First-principles data

Within r2SCAN+rVV10, the band of the Si-O stretch of OH bonded to Hf and Si (one mode per cell) at the reacting site before the step O-HfCl3* + H2Se → O-HfCl2(SeH)* + HCl (earlier: HfCl4 binds at O-H and loses Cl as HCl) on (101) surface of α-cristobalite SiO2 with 4.9 Q³ silanols/nm² (1.6 nm² cell) (remark: such values missed their lab check in r2SCAN+rVV10; less sure, as it couples to atoms that were held) is found to have a harmonic wavenumber of 830 cm-1 and a harmonic wavenumber with D in place of H of 808 cm-1. Within hybrid DFT (HSE06), the O interstitial near the SiO2/4H-SiC(1-100) interface (0.0 Å into the 4H-SiC from interface 2, bonded to 2 Si at charge +1, bonded to 2 Si at charge -2) (remark: one site in one model; shallow levels aren't counted; the defect moves or rebonds away from this site) is found to have a stable charge with the Fermi level at the VBM of 4H-SiC of 0.00 e and a stable charge with the Fermi level at the CBM of 4H-SiC of -2 e. the aqueous conversion of [WO(C6H6O7)(OH)(H2O)] (distorted octahedral, doublet, ligand bound by 1 alcohol OH and 2 carboxyl O, protonated at carboxyl O and coordinated alcohol O) to [WO(C6H7O7)(OH)2] (octahedral, doublet, ligand bound by 1 alcohol OH and 2 carboxyl O, protonated at carboxyl O ×2 and coordinated alcohol O) (balanced by liquid water; ligand, in any protonation state: citrate) was studied in ωB97M-V/SMD//B3LYP-D4 with no outer waters (remark: not checked against measurements), where its standard Gibbs energy change at 25 °C equals 16.2 kJ/mol. Within HSE06 on r2SCAN geometries, an O atom (bonded to 4 In at 2.13 to 2.31 Å) in amorphous multicomponent oxide with In, Ga and Zn cations in a mole ratio of 10:1:1 (defect-free, quenched sample 6) (remark: such values missed their lab check; a learned potential made the glass) is found to have a quadrupole coupling C_Q of ¹⁷O of -1.87 MHz. The removal of one surface atom as H2O(g) on HF/GeO2(110) (rutile, 1.9 molecules nm⁻² adsorbed on the clean surface) (1.07 nm² cell) was studied in rev-vdW-DF2//r2SCAN+rVV10 (remark: not checked against measurements; an upper bound; sensitive to the slab's thickness), where its removal energy (at the easiest site found, with any ligands taken from the surface) equals 3.51 eV. A Co substitutional on Al in AlN (charge 0, spin 2, about Cs symmetry, nucleus: Al with 4 N at 1.89 to 1.90 Å, 3.11 Å from the atom with the most spin, mean of 2 alike) was studied in hybrid DFT (HSE06) (remark: the isotropic part lacks core polarization), where its principal ²⁷Al hyperfine value (smallest in size) equals 2.53 MHz, its principal ²⁷Al hyperfine value (middle in size) equals 3.05 MHz and its principal ²⁷Al hyperfine value (largest in size) equals 5.08 MHz. Within DFT-PBEsol, Al-doped polar orthorhombic ZrO2 (Pca2₁) with Al on 12.5% of cation sites and charge-compensating vacancies on 3.12% of O sites (clamped to the polar phase's (001) plane at 0% biaxial strain, in its own lowest orientation, one quasi-random Zr28Al4O62 cell) (remark: not checked against measurements; the best-oriented polar phase is strongly distorted) is found to have a shortest edge of the pseudocubic cell of 5.019 Å, a middle edge of the pseudocubic cell of 5.031 Å and a longest edge of the pseudocubic cell of 5.225 Å. wurtzite AlN with Ga on 4.17% of the cation sites and Gd on 4.17% of the cation sites (stress-free, one quasi-random Al44Ga2Gd2N48 cell) was studied in hybrid DFT (HSE06) (remark: the same calculation in r2SCAN+rVV10 missed its lab check), where its electromechanical coupling kt² equals 7.1 %. AlCl3* dissociation to AlCl2* and Cl* on the Al/Co-terminated CoAl(110) surface at a preadsorbed CO coverage of 6.6 nm⁻² (0.91 nm² cell) was studied in harmonic transition-state theory on RPBE//rev-vdW-DF2 (remark: the layer rearranges into a higher form than its reference, and a lower one may exist; the saddle has no imaginary mode on a rigid slab; may be too fast, as any rise to the separated fragments isn't counted; the reactant is unbound in this method, so this means little), where its log10 of the forward rate constant in s⁻¹ (200 °C) equals 0.2, its log10 of the forward rate constant in s⁻¹ (300 °C) equals 2.4 and its log10 of the forward rate constant in s⁻¹ (400 °C) equals 3.9. A Ga atom (bonded to 5 O at 1.87 to 2.00 Å) in gallium zinc oxide (amorphous, 5 Ga per 1 Zn) (defect-free, quenched sample 4) was studied in DFT (r2SCAN) (remark: such values missed their lab check; a learned potential made the glass; the sign means little, as η is near 1), where its quadrupole coupling C_Q of ⁷¹Ga equals 7.5 MHz and its field-gradient asymmetry η equals 0.98. Within BEEF-vdW + harmonic transition-state theory on rescaled rev-vdW-DF2 geometries and vibrations, hydrogen in-diffusion at the Si/Ti-terminated C54-TiSi2(131) surface (axes a < b < c, 1.4 H atoms/nm², from its most stable site up to 2.15 Å deep to that 2.15 to 4.3 Å deep, no tunneling) (remark: not checked against measurements) is found to have a log10 of the rate constant in s⁻¹ (200 °C) of 9.7, a log10 of the rate constant in s⁻¹ (300 °C) of 10.3 and a log10 of the rate constant in s⁻¹ (400 °C) of 10.8. Within r2SCAN ΔSCF on r2SCAN+rVV10 geometries, an N atom (bonded to 2 C and Hf, and to Hf of the surface; one of 2 alike) of intact adsorbed Hf(NMe2)4 on fluorinated monoclinic HfO2(001), with 7.6 bridging F per nm² (coverage 0.95 per nm²) (remark: its lab check passed, but had no case like this; one of several forms of this termination; the surface is metastable, as it has a lower form) is found to have a core-level N 1s binding energy (from the vacuum level of the adsorbate-free surface, calibrated to one measured line) of 403.56 eV. Sn on Al's site in α-Al2O3 (space group R-3c) (net spin 1 μB at charge 0 and 0 μB at charge -1) was studied in DFT (r2SCAN) (remark: one charge is never the lowest (negative U); such values missed their lab check), where its emission width at 0 K (hole capture at charge -1) equals 0.67 eV. One NH3 molecule in a-As2Se3 was studied in transition-state theory on PBE0-D3(BJ) on r2SCAN+rVV10 geometries (remark: not checked against measurements; a learned potential made the glass; may hold only below about 10^4 Pa; uncertain by an order of magnitude or more; a real film may be far more permeable; in some cells one of the path's saddles is unconfirmed, so the barrier may be too low, or a lower path may be missing), where its log10 of the permeability in mol/(m s Pa) (dilute gas, 25 °C, median over 5 cells) equals -21.4. Within DFT (r2SCAN), Be on Ga's site next to Si on Ga's site in beta-Ga2O3 (space group C2/m) (in its lowest form at each charge) (remark: its two charges lie on unlike sites or axes; not checked against measurements) is found to have a transition level above valence band (+1/0) of 0.04 eV, a pressure coefficient of the transition level's height above the valence band (+1/0) of -4 meV/GPa and a pressure coefficient of the transition level's depth below the conduction band (+1/0) of 49 meV/GPa. Within optB86b-vdW on r2SCAN geometries, In diffusing interstitially in ZrC (space group Fm-3m, cubic) (remark: not checked against measurements) is found to have a migration barrier (in all three dimensions) of 3.38 eV, a solution energy at the highest saddle (against bulk In) of 11.71 eV, an energy of the true interstitial above the lowest form, where it takes a host atom's site of 2.01 eV and a migration barrier as a true interstitial, never resting on a host atom's site of 1.37 eV. the reaction cyclo[CCCCHCHCH]* → CCHCHCHCC* on Si-terminated tetragonal WSi2(112) precovered with 14.5 Si per nm² (1.24 nm² cell) was studied in rev-vdW-DF2 (remark: not checked against measurements; the surface itself rearranges; the layer rearranges into a lower form than its reference; the layer rearranges into a higher form than its reference, and a lower one may exist; the search may have missed a lower arrangement of the layer), where its reaction energy (each species adsorbed separately) equals 1.19 eV. An O atom (bonded to 3 In and 1 Zn; 2.94 Å from the defect) at interstitial H (charge +1; as a hydroxyl; nearest metals Zn at 2.3 Å, Zn at 2.3 Å, In at 2.5 Å, In at 2.6 Å and In at 2.7 Å) in amorphous In-Zn oxide (In:Zn = 5:1) was studied in LAK on r2SCAN geometries (remark: such values missed their lab check; a learned potential made the glass; the sign means little, as η is near 1), where its quadrupole coupling C_Q of ¹⁷O equals 2.61 MHz. polar orthorhombic (Pca21) HfO2 with Gd on 12.5% of the cation sites and compensating vacancies on 3.12% of the O sites ((111) film at +2% biaxial strain, one quasi-random Hf28Gd4O62 cell, lowest unconstrained path found for polarization reversal in 32 formula units) was studied in HSE06 on r2SCAN+rVV10 geometries (remark: 4f levels left out), where its computed band gap (at the transition state) equals 5.12 eV. An In atom (bonded to 6 O at 2.10 to 2.44 Å) in amorphous multicomponent oxide with In, Ga and Zn cations in a mole ratio of 2:1:3 (defect-free, quenched sample 7) was studied in DFT (r2SCAN) (remark: such values missed their lab check, which had only other elements; a learned potential made the glass), where its quadrupole coupling C_Q of ¹¹⁵In equals 186 MHz and its field-gradient asymmetry η equals 0.61. Within PBE0-D3(BJ)/SMD//B3LYP-D4, the aqueous reaction CH3C(O)OOH + Si(OH)(GeH3)2(SiH3) → CH3COOH + Si(OH)(GeH3)(SiH3)(OGeH3) (undissociated molecules at 1 mol/L in pure water, no explicit solvent) (remark: checked against only a few measurements) is found to have a Gibbs energy of reaction at 25 °C of -423.3 kJ/mol. An O atom (neighbours Ga at 1.86 Å (which has 4 O), Zn at 2.10 Å (5 O), In at 2.13 Å (6 O), In at 2.44 Å (5 O)) in amorphous multicomponent oxide with In, Ga and Zn cations in a mole ratio of 3:2:1 (defect-free, quenched sample 2, 1 eV broadening, energy scale calibrated to ZnO's measured peak) was studied in LAK with a full core hole on r2SCAN geometries (remark: not checked against measurements; a learned potential made the glass), where its peak cross-section of the O K-edge absorption (1st of 2 peaks) equals 1.10 Mb and its peak cross-section of the O K-edge absorption (2nd of 2 peaks) equals 0.80 Mb. Within HISS, an N vacancy with added H near the interface of Si3N4 on the polar faces of Al0.25Ga0.75N (1.4 Å into the Al0.25Ga0.75N from interface 1, the metal face, (0001), of Al0.25Ga0.75N against Si3N4) (remark: one site in one model; the passivant doesn't stay bonded at the defect; its depth differs with its charge; the same calculation in HSE06 missed its lab check) is found to have a transition level above valence band of Al0.25Ga0.75N (+4/+2) of 0.76 eV, a transition level above valence band of Al0.25Ga0.75N (+2/+1) of 3.29 eV and a transition level above valence band of Al0.25Ga0.75N (+1/0) of 3.15 eV. The reaction Sn(OCH3)* + F* + CH3OH(g) → Sn(OCH3)2* + HF(g) at a top Sn atom (originally bonded to 5 O and 1 F) on fluorinated (110)-oriented rutile SnO2 with a surface fluorine concentration of 9.3 atoms nm⁻² (1.29 nm² cell) was studied in RPBE//r2SCAN+rVV10 (remark: not checked against measurements; a state may be metastable; its electronic state is in doubt; sensitive to the slab's thickness), where its reaction energy of the ligand's uptake equals 2.21 eV.